Computed values

## Ga3Co2 [P-3m1]
MS2 results
remark: doubtful: it includes the strain energy of another functional's geometry
E_f: -0.27 eV per atom

## Ir5Al6 [Immm]
r2SCAN results
E_f: -0.99 eV per atom

## WV2Si6 [C222]
r2SCAN results
E_f: -0.40 eV per atom

## ordered Ge1.75Si0.25C [P3m1]
HSE06 results
remark: doubtful: it includes the strain energy of another functional's geometry
E_f: 0.62 eV per atom

## AlNi6S2 [I4mm]
MS1 results
remark: doubtful: it includes the strain energy of another functional's geometry
E_f: -0.35 eV per atom

## Co4SrBaC4 [I422]
PBEsol results
E_f: 0.17 eV per atom

## TaTl2RbSe4 [I-42m]
GAM results
E_f: -0.65 eV per atom

## La3Te4 [I-43d]
vdW-DF2 results
remark: doubtful: it includes the strain energy of another functional's geometry
E_f: -1.46 eV per atom

## Nb2SnCa3O9 [P-3m1]
AM05 results
remark: doubtful: it includes the strain energy of another functional's geometry
E_f: -2.51 eV per atom

## Ag3NiCo3Ru [P1], P1 ordering, 43% unlike pairs
r2SCAN results
remark: doubtful: it relaxed to a cell whose proportions differ from the given one's by over 8%
E_f: 0.31 eV per atom

## Co7Mn [Fm-3m]
SevenNet-l3i5 (machine-learned potential) results
E_f: 0.02 eV per atom

## NiPtCo4 [P-6m2]
r2SCAN+rVV10 results
E_f: 0.00 eV per atom

## Sn2CdSe2Te [I4/mmm]
LDA results
E_f: -0.40 eV per atom

## Cd3Pb3SeTe5 [Cm]
LDA results
remark: doubtful: it includes the strain energy of another functional's geometry
E_f: -0.31 eV per atom

## Ti2NiCo6Si2 [P3m1]
SevenNet-l3i5 (machine-learned potential) results
E_f: -0.41 eV per atom

## Ti2VMoTe8 [Pmm2]
rev-vdW-DF2 results
E_f: -0.42 eV per atom

## Ga3Al2N3Sb2 [Cm]
optB88-vdW results
remark: doubtful: it includes the strain energy of another functional's geometry
E_f: -0.43 eV per atom

## Cr2CaSrO8 [I-4m2]
r2SCAN results
E_f: -2.53 eV per atom

## Ag2Sr2SeTeF2 [Cm]
HSE06 results
E_f: -2.13 eV per atom

## MoVF6 [R-3]
r2SCAN results
E_f: -2.96 eV per atom

## Ca2RuAg3O6 [C2/m]
PBEsol results
E_f: -1.40 eV per atom

## Ga2SrP2 [P63/mmc]
PBEsol results
E_f: -0.67 eV per atom

## In2CF2 [P-3m1]
RPA@r2SCAN results
remark: doubtful: it includes the strain energy of another functional's geometry
E_f: -0.91 eV per atom

## In2Ni2LaMg [P-3m1]
vdW-DF-cx results
remark: doubtful: it includes the strain energy of another functional's geometry
E_f: -0.23 eV per atom

## Al2Ti2HfN5 [R-3m]
r2SCAN results
E_f: -1.62 eV per atom

## ReTa4Te10 [Cm]
r2SCAN results
remark: doubtful: it includes the strain energy of another functional's geometry
E_f: -0.33 eV per atom

## InCr2C [R3m]
r2SCAN results
E_f: 0.14 eV per atom

## AuSbO2 [R-3m]
AM05 results
E_f: -0.50 eV per atom

## K2LiF6 [P-62m]
r2SCAN results
E_f: -1.73 eV per atom

## CdNi2Al [P4/mmm]
TM results
remark: doubtful: it includes the strain energy of another functional's geometry
E_f: -0.33 eV per atom

## ZnSc2O [R-3m]
LDA results
E_f: -1.84 eV per atom

## NbPt3Se6Te2 [P3m1]
r2SCAN+D3(BJ) results
E_f: -0.52 eV per atom